Computed values

BaPdZn2Ga in Imm2 by r²SCAN => spectral width of the hyperbolic regime 0.00 eV, average interband ε₂ between 800 and 2500 nm 34
Au$_{6}$InSn in I4/mmm, no. 139 by r²SCAN => spectral width of the hyperbolic regime 0.00 eV, average interband ε₂ between 800 and 2500 nm 33
SrIrN in P42/mmc by r²SCAN => spectral width of the hyperbolic regime 0.61 eV, average interband ε₂ between 800 and 2500 nm 12
Ir$_{2}$AgGa$_{2}$ in P4/mbm, no. 127 by r²SCAN => spectral width of the hyperbolic regime 0.00 eV, average interband ε₂ between 800 and 2500 nm 32
Ca$_{2}$Pt$_{4}$GaSi$_{3}$ in P$\bar{4}$m2, no. 115 by r²SCAN => spectral width of the hyperbolic regime 0.00 eV, average interband ε₂ between 800 and 2500 nm 44
ZrCu3Zn in P21/m by r²SCAN => spectral width of the hyperbolic regime 0.00 eV, average interband ε₂ between 800 and 2500 nm 48
Ca$_{2}$ZrPt$_{4}$Ga$_{3}$ in P$\bar{4}$m2, no. 115 by r²SCAN => spectral width of the hyperbolic regime 0.00 eV, average interband ε₂ between 800 and 2500 nm 41
Ba$_{2}$Rh$_{4}$InSn$_{3}$ in P$\bar{4}$m2, no. 115 by r²SCAN => spectral width of the hyperbolic regime 0.00 eV, average interband ε₂ between 800 and 2500 nm 38
ScMgRh in Pnma, no. 62 by r²SCAN => spectral width of the hyperbolic regime 0.00 eV, average interband ε₂ between 800 and 2500 nm 39
SrPtGa$_{6}$ in P4/mmm, no. 123 by r²SCAN => spectral width of the hyperbolic regime 0.00 eV, average interband ε₂ between 800 and 2500 nm 37
Ca2Ni3IrSi4 in P-4m2 by r²SCAN => spectral width of the hyperbolic regime 0.00 eV, average interband ε₂ between 800 and 2500 nm 40
ScZrPd in P4mm, no. 99 by r²SCAN => spectral width of the hyperbolic regime 0.00 eV, average interband ε₂ between 800 and 2500 nm 43
ZrPdAg in P6$_{3}$/mmc, no. 194 by r²SCAN => spectral width of the hyperbolic regime 0.00 eV, average interband ε₂ between 800 and 2500 nm 39
Rh$_{5}$CuAl$_{4}$ in P4/mmm, no. 123 by r²SCAN => spectral width of the hyperbolic regime 0.00 eV, average interband ε₂ between 800 and 2500 nm 29
HfAu$_{3}$ in Pmmn, no. 59 by r²SCAN => spectral width of the hyperbolic regime 0.00 eV, average interband ε₂ between 800 and 2500 nm 28
YAcCu$_{2}$Ge$_{2}$ in P$\bar{3}$m1, no. 164 by r²SCAN => spectral width of the hyperbolic regime 0.00 eV, average interband ε₂ between 800 and 2500 nm 23
Ba3Zn4Ga4 in Immm by r²SCAN => spectral width of the hyperbolic regime 0.00 eV, average interband ε₂ between 800 and 2500 nm 30
La$_{2}$Rh in Cmcm, no. 63 by r²SCAN => spectral width of the hyperbolic regime 0.00 eV, average interband ε₂ between 800 and 2500 nm 44
Y$_{3}$MgRhIr$_{2}$In$_{2}$ in Amm2, no. 38 by r²SCAN => spectral width of the hyperbolic regime 0.00 eV, average interband ε₂ between 800 and 2500 nm 43
YNi$_{2}$Ge$_{3}$ in I4/mmm, no. 139 by r²SCAN => spectral width of the hyperbolic regime 0.00 eV, average interband ε₂ between 800 and 2500 nm 33
Y$_{2}$NiGa$_{2}$ in C2/m, no. 12 by r²SCAN => spectral width of the hyperbolic regime 0.00 eV, average interband ε₂ between 800 and 2500 nm 34
Sc$_{2}$PdGa$_{2}$ in C2/m, no. 12 by r²SCAN => spectral width of the hyperbolic regime 0.00 eV, average interband ε₂ between 800 and 2500 nm 41
Sr$_{2}$Ir$_{3}$PdGe$_{4}$ in P$\bar{4}$m2, no. 115 by r²SCAN => spectral width of the hyperbolic regime 0.00 eV, average interband ε₂ between 800 and 2500 nm 45
Rh$_{5}$In$_{6}$ in Immm, no. 71 by r²SCAN => spectral width of the hyperbolic regime 0.00 eV, average interband ε₂ between 800 and 2500 nm 31
Ca3Rh2Pt2Ge4 in Immm by r²SCAN => spectral width of the hyperbolic regime 0.00 eV, average interband ε₂ between 800 and 2500 nm 34
BaCu4Ge2 in Cmmm by r²SCAN => spectral width of the hyperbolic regime 0.00 eV, average interband ε₂ between 800 and 2500 nm 17
CaPt$_{2}$Al$_{4}$ in Pnma, no. 62 by r²SCAN => spectral width of the hyperbolic regime 0.00 eV, average interband ε₂ between 800 and 2500 nm 52
Sr2Ni4Ga3 in Cmce by r²SCAN => spectral width of the hyperbolic regime 0.00 eV, average interband ε₂ between 800 and 2500 nm 41
Mg$_{4}$PdPt$_{3}$ in R$\bar{3}$m, no. 166 by r²SCAN => spectral width of the hyperbolic regime 0.00 eV, average interband ε₂ between 800 and 2500 nm 29
Mn$_{2}$Pd$_{4}$GaSn in R$\bar{3}$m, no. 166 by r²SCAN => spectral width of the hyperbolic regime 0.00 eV, average interband ε₂ between 800 and 2500 nm 24
CaLaRh$_{2}$Al$_{4}$ in Amm2, no. 38 by r²SCAN => spectral width of the hyperbolic regime 0.00 eV, average interband ε₂ between 800 and 2500 nm 39
V$_{3}$Ag in Cmmm, no. 65 by r²SCAN => spectral width of the hyperbolic regime 0.00 eV, average interband ε₂ between 800 and 2500 nm 54